{"compound": "HfZrRuRh", "space_group": "#216", "method": "r2SCAN", "imaginary dielectric function ε_2 (interband only) at 3 eV": 14, "imaginary dielectric function ε_2 (interband only) at 5 eV": 15}
{"compound": "HoSnGe", "space_group": "#63", "method": "r2SCAN", "imaginary dielectric function ε_2 (interband only) at 0.5 eV": 57, "imaginary dielectric function ε_2 (interband only) at 0.75 eV": 39, "imaginary dielectric function ε_2 (interband only) at 1 eV": 24, "imaginary dielectric function ε_2 (interband only) at 1.25 eV": 21, "imaginary dielectric function ε_2 (interband only) at 1.5 eV": 20, "imaginary dielectric function ε_2 (interband only) at 2 eV": 17}
{"compound": "Sc4AuC2Sb", "space_group": "#187", "method": "r2SCAN", "imaginary dielectric function ε_2 (interband only) at 0.5 eV": 36, "imaginary dielectric function ε_2 (interband only) at 0.75 eV": 36, "imaginary dielectric function ε_2 (interband only) at 1 eV": 17, "imaginary dielectric function ε_2 (interband only) at 1.25 eV": 14, "imaginary dielectric function ε_2 (interband only) at 1.5 eV": 8.5, "imaginary dielectric function ε_2 (interband only) at 2 eV": 15}
{"compound": "Ca2Mg3Rh", "space_group": "#166", "method": "r2SCAN", "imaginary dielectric function ε_2 (interband only) at 3 eV": 6.6, "imaginary dielectric function ε_2 (interband only) at 5 eV": 2.9}
{"compound": "SrLa2Co", "space_group": "#166", "method": "r2SCAN", "imaginary dielectric function ε_2 (interband only) at 0.5 eV": 55, "imaginary dielectric function ε_2 (interband only) at 0.75 eV": 52, "imaginary dielectric function ε_2 (interband only) at 1 eV": 38, "imaginary dielectric function ε_2 (interband only) at 1.25 eV": 27, "imaginary dielectric function ε_2 (interband only) at 1.5 eV": 18, "imaginary dielectric function ε_2 (interband only) at 2 eV": 14}
{"compound": "La2Pd2Pt6Sb", "space_group": "#38", "method": "r2SCAN", "imaginary dielectric function ε_2 (interband only) at 3 eV": 13, "imaginary dielectric function ε_2 (interband only) at 5 eV": 6.8}
{"compound": "MnFe2PtN", "space_group": "#123", "method": "r2SCAN", "imaginary dielectric function ε_2 (interband only) at 3 eV": 18, "imaginary dielectric function ε_2 (interband only) at 5 eV": 9.9}
{"compound": "Mg8Rh2Au", "space_group": "C2/m", "method": "r2SCAN", "imaginary dielectric function ε_2 (interband only) at 3 eV": 9.6, "imaginary dielectric function ε_2 (interband only) at 5 eV": 4.0}
{"compound": "Nb", "space_group": "#229", "method": "r2SCAN", "imaginary dielectric function ε_2 (interband only) at 3 eV": 19, "imaginary dielectric function ε_2 (interband only) at 5 eV": 21}
{"compound": "Ta2Mo9", "space_group": "#12", "method": "r2SCAN", "imaginary dielectric function ε_2 (interband only) at 3 eV": 24, "imaginary dielectric function ε_2 (interband only) at 5 eV": 20}
{"compound": "WB4", "space_group": "#194", "method": "r2SCAN", "imaginary dielectric function ε_2 (interband only) at 0.5 eV": 28, "imaginary dielectric function ε_2 (interband only) at 0.75 eV": 26, "imaginary dielectric function ε_2 (interband only) at 1 eV": 30, "imaginary dielectric function ε_2 (interband only) at 1.25 eV": 28, "imaginary dielectric function ε_2 (interband only) at 1.5 eV": 23, "imaginary dielectric function ε_2 (interband only) at 2 eV": 26}
{"compound": "Y3CuAl3Ge2", "space_group": "#189", "method": "r2SCAN", "imaginary dielectric function ε_2 (interband only) at 3 eV": 15, "imaginary dielectric function ε_2 (interband only) at 5 eV": 7.2}
{"compound": "Mg6PtZn", "space_group": "#139", "method": "r2SCAN", "imaginary dielectric function ε_2 (interband only) at 3 eV": 5.5, "imaginary dielectric function ε_2 (interband only) at 5 eV": 2.4}
{"compound": "SrPtGa2", "space_group": "#63", "method": "r2SCAN", "imaginary dielectric function ε_2 (interband only) at 3 eV": 8.9, "imaginary dielectric function ε_2 (interband only) at 5 eV": 5.5}
{"compound": "TiNi4Zn3", "space_group": "Pmma", "method": "r2SCAN", "imaginary dielectric function ε_2 (interband only) at 3 eV": 15, "imaginary dielectric function ε_2 (interband only) at 5 eV": 6.6}
{"compound": "ScPt2Sn", "space_group": "Fm-3m", "method": "r2SCAN", "imaginary dielectric function ε_2 (interband only) at 0.5 eV": 73, "imaginary dielectric function ε_2 (interband only) at 0.75 eV": 51, "imaginary dielectric function ε_2 (interband only) at 1 eV": 34, "imaginary dielectric function ε_2 (interband only) at 1.25 eV": 26, "imaginary dielectric function ε_2 (interband only) at 1.5 eV": 16, "imaginary dielectric function ε_2 (interband only) at 2 eV": 5.9}
{"compound": "SrAuGa4", "space_group": "#63", "method": "r2SCAN", "imaginary dielectric function ε_2 (interband only) at 0.5 eV": 102, "imaginary dielectric function ε_2 (interband only) at 0.75 eV": 70, "imaginary dielectric function ε_2 (interband only) at 1 eV": 57, "imaginary dielectric function ε_2 (interband only) at 1.25 eV": 50, "imaginary dielectric function ε_2 (interband only) at 1.5 eV": 39, "imaginary dielectric function ε_2 (interband only) at 2 eV": 26}
{"compound": "Sr3Cu2In7", "space_group": "R-3m", "method": "r2SCAN", "imaginary dielectric function ε_2 (interband only) at 0.5 eV": 84, "imaginary dielectric function ε_2 (interband only) at 0.75 eV": 49, "imaginary dielectric function ε_2 (interband only) at 1 eV": 42, "imaginary dielectric function ε_2 (interband only) at 1.25 eV": 29, "imaginary dielectric function ε_2 (interband only) at 1.5 eV": 25, "imaginary dielectric function ε_2 (interband only) at 2 eV": 16}
{"compound": "Ca5Pt2Ge", "space_group": "#140", "method": "r2SCAN", "imaginary dielectric function ε_2 (interband only) at 0.5 eV": 49, "imaginary dielectric function ε_2 (interband only) at 0.75 eV": 25, "imaginary dielectric function ε_2 (interband only) at 1 eV": 11, "imaginary dielectric function ε_2 (interband only) at 1.25 eV": 11, "imaginary dielectric function ε_2 (interband only) at 1.5 eV": 18, "imaginary dielectric function ε_2 (interband only) at 2 eV": 15}
{"compound": "Mg4InSn", "space_group": "P4/mmm", "method": "r2SCAN", "imaginary dielectric function ε_2 (interband only) at 3 eV": 20, "imaginary dielectric function ε_2 (interband only) at 5 eV": 3.3}
{"compound": "Gd3ZrO", "space_group": "#221", "method": "r2SCAN", "imaginary dielectric function ε_2 (interband only) at 0.5 eV": 68, "imaginary dielectric function ε_2 (interband only) at 0.75 eV": 41, "imaginary dielectric function ε_2 (interband only) at 1 eV": 33, "imaginary dielectric function ε_2 (interband only) at 1.25 eV": 31, "imaginary dielectric function ε_2 (interband only) at 1.5 eV": 24, "imaginary dielectric function ε_2 (interband only) at 2 eV": 18}
{"compound": "MgZrIrPd", "space_group": "#216", "method": "r2SCAN", "imaginary dielectric function ε_2 (interband only) at 0.5 eV": 48, "imaginary dielectric function ε_2 (interband only) at 0.75 eV": 46, "imaginary dielectric function ε_2 (interband only) at 1 eV": 38, "imaginary dielectric function ε_2 (interband only) at 1.25 eV": 28, "imaginary dielectric function ε_2 (interband only) at 1.5 eV": 13, "imaginary dielectric function ε_2 (interband only) at 2 eV": 9.1}
{"compound": "Y2Cd3Pb3", "space_group": "#47", "method": "r2SCAN", "imaginary dielectric function ε_2 (interband only) at 3 eV": 10, "imaginary dielectric function ε_2 (interband only) at 5 eV": 6.3}
{"compound": "BaAu4Bi4", "space_group": "P42/nmc", "method": "r²SCAN+rVV10", "imaginary dielectric function ε_2 (interband only) at 0.5 eV": 37, "imaginary dielectric function ε_2 (interband only) at 0.75 eV": 45, "imaginary dielectric function ε_2 (interband only) at 1 eV": 38, "imaginary dielectric function ε_2 (interband only) at 1.25 eV": 30, "imaginary dielectric function ε_2 (interband only) at 1.5 eV": 34, "imaginary dielectric function ε_2 (interband only) at 2 eV": 28}
{"compound": "Sc3NbO", "space_group": "#221", "method": "r2SCAN", "imaginary dielectric function ε_2 (interband only) at 0.5 eV": 59, "imaginary dielectric function ε_2 (interband only) at 0.75 eV": 28, "imaginary dielectric function ε_2 (interband only) at 1 eV": 26, "imaginary dielectric function ε_2 (interband only) at 1.25 eV": 20, "imaginary dielectric function ε_2 (interband only) at 1.5 eV": 21, "imaginary dielectric function ε_2 (interband only) at 2 eV": 17}
{"compound": "NdPdAs", "space_group": "#194", "method": "r2SCAN", "imaginary dielectric function ε_2 (interband only) at 0.5 eV": 8.2, "imaginary dielectric function ε_2 (interband only) at 0.75 eV": 2.7, "imaginary dielectric function ε_2 (interband only) at 1 eV": 2.4, "imaginary dielectric function ε_2 (interband only) at 1.25 eV": 10, "imaginary dielectric function ε_2 (interband only) at 1.5 eV": 31, "imaginary dielectric function ε_2 (interband only) at 2 eV": 21}
{"compound": "Y6Sb2As3Te", "space_group": "C2/m", "method": "r²SCAN+rVV10", "imaginary dielectric function ε_2 (interband only) at 3 eV": 9.9, "imaginary dielectric function ε_2 (interband only) at 5 eV": 9.6}
{"compound": "Ta3Sn", "space_group": "P4/mmm", "method": "r2SCAN", "imaginary dielectric function ε_2 (interband only) at 3 eV": 19, "imaginary dielectric function ε_2 (interband only) at 5 eV": 11}
{"compound": "YSc2Pd2", "space_group": "#127", "method": "r2SCAN", "imaginary dielectric function ε_2 (interband only) at 0.5 eV": 89, "imaginary dielectric function ε_2 (interband only) at 0.75 eV": 50, "imaginary dielectric function ε_2 (interband only) at 1 eV": 35, "imaginary dielectric function ε_2 (interband only) at 1.25 eV": 29, "imaginary dielectric function ε_2 (interband only) at 1.5 eV": 24, "imaginary dielectric function ε_2 (interband only) at 2 eV": 13}
{"compound": "Li2Mg2NiRhIn2", "space_group": "#115", "method": "r2SCAN", "imaginary dielectric function ε_2 (interband only) at 0.5 eV": 66, "imaginary dielectric function ε_2 (interband only) at 0.75 eV": 27, "imaginary dielectric function ε_2 (interband only) at 1 eV": 13, "imaginary dielectric function ε_2 (interband only) at 1.25 eV": 8.1, "imaginary dielectric function ε_2 (interband only) at 1.5 eV": 9.2, "imaginary dielectric function ε_2 (interband only) at 2 eV": 8.9}
{"compound": "La3Zn2Ga3", "space_group": "#63", "method": "r2SCAN", "imaginary dielectric function ε_2 (interband only) at 0.5 eV": 57, "imaginary dielectric function ε_2 (interband only) at 0.75 eV": 44, "imaginary dielectric function ε_2 (interband only) at 1 eV": 35, "imaginary dielectric function ε_2 (interband only) at 1.25 eV": 33, "imaginary dielectric function ε_2 (interband only) at 1.5 eV": 29, "imaginary dielectric function ε_2 (interband only) at 2 eV": 26}
{"compound": "TiPd6Au2", "space_group": "#69", "method": "r2SCAN", "imaginary dielectric function ε_2 (interband only) at 3 eV": 15, "imaginary dielectric function ε_2 (interband only) at 5 eV": 5.0}